When a (001) slab of SrSnF6 in Fm-3m, cubic (8.7 Å thick film) is calculated with SevenNet-l3i5 (machine-learned potential), the surface energy γ is 0.29 J/m².